At the HSE06 level, N2 Sc1 Y1 [Cmmm, orthorhombic] shows an atomic volume of 13.0 Å³/atom. According to LDA, L12 Ti₃Al [Pm3̄m, cubic] has a mean density of states in a window of roughly ±0.2 eV centred on EF of 0.917 states/eV per atom. At the GFN1-xTB (tight binding) level, Mo1 S1 Se3 Ti1 [P3m1, trigonal] (-0.8% biaxial strain in the (0001) plane) (remark: doubtful: it relaxed to a cell whose proportions differ from the given one's by over 8%) shows a strain-induced change in total energy of 1.031 meV atom⁻¹ and an average in-plane stress (tensile positive) of -1.224 GPa. According to OFR2, Mg2Sc2Cu3 [R-3m] (remark: doubtful: it includes the strain energy of another functional's geometry) has an enthalpy of formation of -0.13 eV/atom. At the SCAN level, In3 Rh2 [P3̄m1, trigonal] (-2.4% uniaxial strain along [0001]) shows a mean density of states in a window of roughly ±0.2 eV centred on EF of 0.636 states/eV per atom. At the r2SCAN+rVV10 level, Se3 Ta1 Te1 W1 [P3m1, trigonal] (remark: without LO-TO splitting) shows a maximum zone-center phonon frequency (no LO-TO splitting) of 293 cm^-1. According to PBEsol, Be2 Cd3 S1 Te4 [Imm2, orthorhombic] (at 6 GPa) (remark: doubtful) has a mean electronic dielectric constant ε∞ of 8.400 and a mean long-wavelength refractive index of 2.898. According to DD-RSH-CAM, CsKNa2Se2 [P4mm] (on the lattice of CsKNa2S2) has a calculated VBM–CBM gap of 4.00 eV. According to PBEsol, ordered In₀.₅Al₀.₅P [Pmn2₁, orthorhombic] (remark: without LO-TO splitting) has a maximum zone-center phonon frequency (no LO-TO splitting) of 426 cm^-1. At the PBEsol level, Nb1 Rh2 Zn1 [Immm, orthorhombic] shows a mean density of states in a window of roughly ±0.4 eV centred on EF of 0.781 states/eV per atom and a highest zone-center phonon frequency of the computed cell of 224.2 cm^-1. At the BLYP level, Hf1 Lu1 O6 Ta1 [P4₂nm, tetragonal] shows a calculated minimum direct energy gap of 3.659 eV. According to HSE06, Ba2AuAl2 [R-3m] has an atomic volume of 35.5 Å³/atom.